With DFT (PBEsol), we obtain for Al2LuYO6 (space group No. 121) a formation energy of -3.32 eV/atom.